Simulation summary

Within r2SCAN, NiGeTe [Pmn2_1] is found to have a ρλ product along the least favorable axis of 27.5 ×10⁻¹⁶ Ω m².

Li4Pu3AsS8 [R-3m] was studied in r2SCAN, where its electric field gradient Vzz at As equals -3.31 ×10²¹ V/m², its EFG asymmetry parameter η at the As site equals 0.00, its magnitude of e²qQ/h at the As site equals 24.9 MHz and its position of the highest-frequency peak in the arsenic NQR spectrum equals 12.4 MHz.

Within r2SCAN, MoRh6Pd [P4/mmm] is found to have a Mo 4d PDOS per atom integrated over occupied states of 5.0, a band center ε_4d − EF of occupied Mo states of -3.41 eV, a Rh 4d PDOS per atom integrated over occupied states of 8.2, a band center ε_4d − EF of occupied Rh states of -3.00 eV, a Pd 4d PDOS per atom integrated over occupied states of 9.2 and a band center ε_4d − EF of occupied Pd states of -3.19 eV.

Zr4CuSi4 [C2/m] was studied in r2SCAN, where its Zr 4d projected DOS at the Fermi level (states/eV per Zr atom) equals 0.62, its Cu 3d projected DOS at the Fermi level (states/eV per Cu atom) equals 0.14 and its Si 3p projected DOS at the Fermi level (states/eV per Si atom) equals 0.10.

Mg3Co2Ga7 [C2/c] was studied in r2SCAN, where its modulus of rigidity (G) equals 48.0 GPa, its E equals 121 GPa, its Poisson's ratio equals 0.26, its density equals 5.79 g/cm³, its modulus of hydrostatic compression equals 83.5 GPa and its universal anisotropic index equals 0.30.

CePt2GaSi [P4/nmm] was studied in r2SCAN, where its Ce 5d PDOS per atom integrated over occupied states equals 2.2, its band center ε_5d − EF of occupied Ce states equals -2.84 eV, its Ce 4f PDOS per atom integrated over occupied states equals 1.1, its band center ε_4f − EF of occupied Ce states equals -0.44 eV, its Pt 5d PDOS per atom integrated over occupied states equals 8.9 and its band center ε_5d − EF of occupied Pt states equals -4.02 eV.

YCuAgSi2 [I-4m2] was studied in r2SCAN, where its L* equals 74, its CIE a* equals 5, its yellowness (b*) equals 0.00 and its CIELAB chroma C* equals 5.

Within r2SCAN+rVV10 shifted to the HSE06 gap, La2AgGaTe5 [Cmc21] is found to have a RI (long-wavelength limit) of 3.36, an ε_inf of 11.3, a refractive index at 589 nm of 3.86, a Δn (long-wavelength limit) of 0.123, a birefringence at 589 nm of 0.169 and a photon energy hν at the 1 per micron onset of direct absorption of 1.14 eV.

Within r2SCAN+U, Zn3Mn2Si4O14 [C2/c] is found to have an electron effective mass me* at 8° from c of 6.2 m_e, a me* (8° from a*) of 7.0 m_e and an electron effective mass along the b axis of 13 m_e.

Ag3Sn [Pm-3m] was studied in r2SCAN, where its average partial charge on silver by Bader partitioning equals -0.08 e and its average partial charge on tin by Bader partitioning equals 0.25 e.

Within r2SCAN, SrCuAu4Sn2 [R-3m] is found to have a formation energy of -0.3 eV atom⁻¹.

Na3Pt9B5 [Cmcm] was studied in r2SCAN, where its electronic density of states N(EF) with SO coupling equals 0.13 per eV per atom and its binding energy per atom relative to free atoms (SOC included) equals 5.19 eV atom⁻¹.